Simulation summary

1. LuYAg2Se4 [Imma]: r2SCAN+rVV10 crystal density 7.04 g cm⁻³, decomposition energy (negative if stable) 37 meV/atom, cohesive energy (E_coh) 4.62 eV per atom
2. sodium metaborate [Cmc21]: hybrid DFT (HSE06) formation enthalpy -2.31 eV per atom; vs observed: NaBO2 (R-3c): formation enthalpy = -977 kJ/mol (298.15 K)